## EuHAsO4 (space group No. 13), 151Eu Mössbauer spectrum
r2SCAN results
isomer shift against EuF3 (Eu): -14.0 mm/s
quadrupole coupling (Eu): 11.16 mm/s
field gradient Vzz (Eu): 8.88 ×10²¹ V/m²
field gradient's asymmetry (Eu): 0.54

## YNbIr2Sb2 (space group No. 31)
r2SCAN results
mean electron effective mass: 0.75 electron masses